r²SCAN run on NiAl2, (100) film, about 13 Å thick ({111} on the underlying cubic axes), with Ga for the outermost Al (remark: doubtful) finished: N(E) within ~0.2 eV of EF = 0.521 states/eV per atom
optPBE-vdW run on monoclinic HfVS2Se2 in Cm, freestanding sheet, 2 layers finished: N(E) within ~0.2 eV of EF = 0.445 states/eV per atom, spin polarisation of the electronic states near the Fermi level = 83.71 %, maximum site-projected spin moment = 1.186 μB
v2-sregTM run on tetragonal CaRhSb2 in P4/nmm (remark: doubtful) finished: N(E) within ~0.2 eV of EF = 0.700 states/eV per atom
GGA-PBEsol run on tetragonal Co2PdNi2(101) in I4/mmm, 10.0 Å film finished: N(E) within ~0.2 eV of EF = 1.189 states/eV per atom, spin polarisation of the electronic states near the Fermi level = -73.84 %, maximum site-projected spin moment = 1.973 μB
MGGAC run on CaRuCuSi2, (100) slab, about 8 Å thick, with La for the outermost Ca (remark: doubtful) finished: N(E) within ~0.2 eV of EF = 0.439 states/eV per atom
r²SCAN run on Hf2PtSi2 in P4/mbm, (100) surface, 9.5 Å film finished: N(E) within ~0.2 eV of EF = 0.391 states/eV per atom
GGA-PBEsol run on CaMg5Sn6, (010) film, about 14 Å thick ({110} on the underlying tetragonal axes) (remark: doubtful) finished: N(E) within ~0.2 eV of EF = 0.453 states/eV per atom
GGA-PBEsol run on PdNi4, (110) slab, about 8 Å thick ({210} on the underlying cubic axes), with Pt for the outermost Ni finished: N(E) within ~0.2 eV of EF = 1.562 states/eV per atom, spin polarisation of the electronic states near the Fermi level = -69.38 %, maximum site-projected spin moment = 0.835 μB